First-principles data

free-standing (101)-cut membrane of rutile-structured GeO2 (P42/mnm) comprising 6 cationic layers, (2×1) surface cell of 46 Å², 2 NH3 adsorbed per side by r²SCAN+rVV10 (remark: not checked against measurements) => bond length averaged over cation layer 1 as counted from each of the two surfaces 1.883 Å, bond length averaged over cation layer 2 as counted from each of the two surfaces 1.887 Å, bond length averaged over cation layer 3 as counted from each of the two surfaces 1.888 Å